DFT results

When SbAsSSeI2 (P21) (2 + 2 superlattice) is calculated with PBE+D3(BJ), the density ρ is 5.424 g/cm^3, the mean nearest-neighbour (NN) spacing is 2.639 Å, the a-axis lattice constant is 7.968 Å, the unit cell dimension b is 10.20 Å, the unit-cell edge length c is 8.461 Å and the interaxial angle β in the conventional cell is 90.86 °. When HgCdO2 (#129) (2 + 2 superlattice) is calculated with DFT-PBEsol, the density ρ is 10.58 g/cm^3, the mean nearest-neighbour (NN) spacing is 2.348 Å, the a-axis lattice constant is 3.343 Å, the unit-cell edge length c is 9.692 Å, the average distance between Cd and its 6 nearest neighbours is 2.362 Å and the average distance between Hg and its 6 nearest neighbours is 2.406 Å. When SrBaCl4 (#59) (2 + 2 superlattice) is calculated with DFT-PBE, the density ρ is 3.248 g/cm^3, the mean nearest-neighbour (NN) spacing is 3.065 Å, the a-axis lattice constant is 5.116 Å, the unit cell dimension b is 7.213 Å, the unit-cell edge length c is 10.16 Å and the average distance between Sr and its 8 nearest neighbours is 3.074 Å. When InAlCu2Co2 (#156) (2 + 2 superlattice) is calculated with DFT-PBE, the density ρ is 7.641 g/cm^3, the mean nearest-neighbour (NN) spacing is 2.547 Å, the a-axis lattice constant is 2.793 Å, the unit-cell edge length c is 24.87 Å, the average distance between Al and its 12 nearest neighbours is 2.668 Å and the average distance between In and its 12 nearest neighbours is 2.798 Å. When CoPdSi2 (#26) is calculated with DFT-PBE, the density ρ is 6.922 g/cm^3, the mean nearest-neighbour (NN) spacing is 2.321 Å, the a-axis lattice constant is 3.246 Å, the unit cell dimension b is 6.072 Å, the unit-cell edge length c is 5.391 Å and the average distance between Pd and its 12 nearest neighbours is 2.746 Å. When Ga3Al3P2As2Sb2 (#7) (2 + 2 superlattice) is calculated with DFT-PBEsol, the density ρ is 4.343 g/cm^3, the mean nearest-neighbour (NN) spacing is 2.427 Å, the a-axis lattice constant is 5.738 Å, the unit cell dimension b is 8.138 Å, the unit-cell edge length c is 13.49 Å and the interaxial angle β in the conventional cell is 115.2 °. We ran DFT-PBE on Pb2SiGeC4 (#156) (1 + 1 superlattice) and found that its density ρ is 7.867 g/cm^3, its mean nearest-neighbour (NN) spacing is 2.027 Å, its a-axis lattice constant is 3.454 Å, its unit-cell edge length c is 11.51 Å, its average distance between Si and its 4 nearest neighbours is 2.017 Å and its average distance between Ge and its 4 nearest neighbours is 2.055 Å. We ran DFT-PBEsol on Al2GaInN4 (#156) (3 + 3 superlattice) and found that its density ρ is 5.144 g/cm^3, its mean nearest-neighbour (NN) spacing is 1.929 Å, its a-axis lattice constant is 3.223 Å, its unit-cell edge length c is 31.70 Å, its average distance between Ga and its 4 nearest neighbours is 1.964 Å and its average distance between In and its 4 nearest neighbours is 2.099 Å.